* Zr2Si (I4/mcm), Zr lattice sites left vacant at random, 6.2 per 100 lattice sites, or 9% of the Zr sites, begun with parallel moments, atoms at rest, averaged over directions: LDA + Kubo-Greenwood on PBEsol geometries (remark: from only one cell; not fully relaxed; relaxed without spin) residual resistivity ρ_↑ of the spin channel parallel to the initial magnetic moments 270 micro-ohm cm, spin-resolved residual resistivity for spin opposite to the starting magnetization 270 micro-ohm cm
* NiSi (Pnma), randomly distributed substitutional V on Ni sites, 12.0 per 100 lattice sites, or 24% of the Ni sites, begun with parallel moments, atoms at rest, averaged over directions: LDA + Kubo-Greenwood on PBEsol geometries (remark: a cell changed shape, which a film might not allow) residual resistivity ρ_↑ of the spin channel parallel to the initial magnetic moments 410 micro-ohm cm, spin-resolved residual resistivity for spin opposite to the starting magnetization 410 micro-ohm cm